Computed values

- Cd2Zn3S4Se in P1: HSE06 calculated E_gap 2.5 eV
- RuTa2ZrBa4O12 in R-3m: HISS calculated E_gap 3.2 eV
- Ni2CuAl2 in R3m, (11-20) surface, 5.3 Å film: HSE06 calculated E_gap 0.0 eV
- Y3NiSn5 intermetallic in P-62m, (10-10) face, thickness t = 13.3 Å: r²SCAN calculated E_gap 0.0 eV